compound; space group; system; functional; density of states within about 0.2 eV of the Fermi level [states/eV per atom]
Y2Ge5 (100); No. 59; d_slab = 9.7 Å; r2SCAN+rVV10; 0.434
ScRh4; I4/m; (110) surface, 12.9 Å film; DFT-LDA; 1.356
Rh2Sn (110); No. 62; d_slab = 10.0 Å; HSE06 hybrid DFT; 0.483
SrAu2Cu; R-3m; (11-20) surface, 11.1 Å film; DFT (PBEsol); 0.320